## trigonal Pd-Ag-Sn compound Pd2AgSn2 (space group #164), (10-10) slab, 11.8 Å thick film
MS-B86bl results
electron work function: 4.39 eV

## Sr-Al compound SrAl, (11-20) thin film, thickness ≈ 9 Å
PBEsol results
electron work function: 3.21 eV

## monoclinic gold tin arsenide AuSnAs (space group #5), (100) slab, 13.3 Å thick film
PBEsol results
electron work function: 4.84 eV

## tetragonal Ru-Rh compound RuRh2 (space group #139), (001) slab, 11.3 Å thick film
HSE06 results
electron work function: 4.74 eV

## TiPd3Zn2 (space group P4/mmm), (110) surface, 8.1 Å film
r2SCAN results
electron work function: 4.36 eV

## tetragonal La-Ti-Ga compound LaTi2Ga4 (space group #139), (101) slab, 12.7 Å thick film
r2SCAN+SOC results
electron work function: 4.39 eV

## tetragonal titanium iron cobalt antimonide Ti2FeCoSb2 (space group #122), (110) slab, 4.1 Å thick film
WC results
remark: doubtful
electron work function: 3.92 eV

## TiPd3 (space group I4/mmm), (100) surface, 3.9 Å film
HSEsol results
electron work function: 4.74 eV

## tetragonal Y-Ru-Ni compound Y2RuNi (space group #123), (110) slab, 11.9 Å thick film
r2SCAN results
electron work function: 3.49 eV

## AgCuSb (space group P4/nmm), (001) surface, 12.6 Å film
HISS results
electron work function: 4.73 eV

## tetragonal Nb-Pd compound NbPd8 (space group #139), (100) slab, 12.4 Å thick film
HSE06 results
electron work function: 4.70 eV

## orthorhombic zirconium cobalt germanide Zr3CoGe2 (space group #62), (001) slab, 10.4 Å thick film
HSE06 results
electron work function: 4.09 eV

## hexagonal Zr-Ni-Cu-Al compound ZrNiCuAl (space group #187), (11-20) slab, 10.3 Å thick film
optPBE-vdW results
electron work function: 4.48 eV

## Pd-Au compound Pd4Au3, (001) thin film, parent-cubic {110} orientation, thickness of about 10 Å, with replacement of the outermost palladium by silver
r2SCAN results
electron work function: 4.08 eV

## V6Ga2C (space group I4/mmm), (101) surface, 17.6 Å film
r2SCAN+SOC results
electron work function: 4.34 eV

## orthorhombic Ti-Ru compound Ti3Ru (space group #63), (010) slab, 4.4 Å thick film
HSE06 results
electron work function: 4.22 eV

## tetragonal Ta-Sn compound TaSn2 (space group #140), (101) slab, 4.3 Å thick film
r2SCAN+SOC results
remark: doubtful: the cells may differ in a second way, such as a distortion that only some of them made, so their differences needn't come from the stated change
electron work function: 4.41 eV

## AlB2-type TaB2 (space group P6/mmm), (10-11) surface, 4.1 Å film
HISS results
electron work function: 4.80 eV
experiment: TaB2 (P6/mmm): work function 4.09 eV (298 K)

## monoclinic barium palladium tin antimonide BaPd2SnSb (space group #11), (010) slab, 4.7 Å thick film
r2SCAN+SOC results
electron work function: 3.62 eV

## rhombohedral Ir-Co compound IrCo (space group #166), (0001) slab, 8.3 Å thick film
LDA results
electron work function: 5.73 eV

## tetragonal La5PSe4 (space group #139), (110) slab, 9.0 Å thick film
HISS results
electron work function: 2.33 eV

## Co4PdAl5 (space group P4/mmm), (101) surface, 8.3 Å film
HSE06 results
remark: doubtful
electron work function: 4.09 eV

## Hf-Zr-Rh compound HfZr2Rh3, (001) thin film, about 15 Å thick, orientation given in the ordered crystal's axes, with iridium in place of the outermost rhodium
optB86b-vdW results
electron work function: 3.99 eV

## vanadium palladium telluride VPdTe4, atomically thin sheet
HSE06 results
remark: doubtful
electron work function: 4.61 eV